Task: estimate the transition-state theory on HSE06-D3(BJ)//r2SCAN+rVV10 with a ωB97M-V cluster correction result for the etch step (*N)Si(OH)3 + H2O(g) + H2O(g) → *NH + H2O(g) + Si(OH)4(g) (H2O breaking the last Si-N back bond, with a second H2O as the proton's relay; once the site has reacted with 2 H2O; the site also has a dative bond to *NH2) on β-Si<sub>3</sub>N<sub>4</sub>(10-10) (NH<sub>2</sub>: 4.5 nm⁻², NH: 4.5 nm⁻²) (1.32 nm² supercell) (remark: r2SCAN+rVV10 missed its lab check on barriers; a barrierless path may exist; a higher saddle may lie on the way; a lower path may exist).
Answer: log10 of the forward rate constant (s⁻¹) at 25 °C, starting from the adsorbed reactant -8.5, log10 of the forward rate constant (s⁻¹) at 250 °C, starting from the adsorbed reactant 0.5 and log10 of the forward rate constant (s⁻¹) at 600 °C, starting from the adsorbed reactant 5.2

Q: What does DFT-r2SCAN give for cleavage along the (100) plane of magnesium aluminum oxide MgAl<sub>2</sub>O<sub>4</sub> (Fd-3m) (spinel, cleaved between planes separated by 0.90 Å, O-terminated on one side and Mg-terminated on the other)?
A: The decohesion energy without relaxation at a separation of 0.15 Å beyond the equilibrium interplanar spacing is 0.181 J/m^2, the decohesion energy without relaxation at a separation of 0.3 Å beyond the equilibrium interplanar spacing is 0.583 J/m^2, the decohesion energy without relaxation at a separation of 0.45 Å beyond the equilibrium interplanar spacing is 1.064 J/m^2, the decohesion energy without relaxation at a separation of 0.6 Å beyond the equilibrium interplanar spacing is 1.556 J/m^2, the decohesion energy without relaxation at a separation of 0.8 Å beyond the equilibrium interplanar spacing is 2.172 J/m^2 and the decohesion energy without relaxation at a separation of 1.05 Å beyond the equilibrium interplanar spacing is 2.844 J/m^2.